First-principles data

trigonal TaMo₂Se₂Te₄ in P3m1, neutral Mo on the Ta site (Mo_Ta), 36-atom cell by r2SCAN+rVV10 → average outward movement of the atoms coordinating the defect site -0.026 Å, largest displacement of a host atom 0.043 Å
Ca3MgS4 in Cmmm by MACE-MPA-0 (machine-learned potential) → Hill-averaged shear modulus GH 39.22 GPa, aggregate Young's modulus Y (VRH) 96.47 GPa, ν_VRH 0.230, longitudinal wave velocity of the polycrystalline aggregate 6.590 km s⁻¹, isotropic aggregate VS 3.903 km s⁻¹, Debye temperature from elastic wave velocities 459.4 K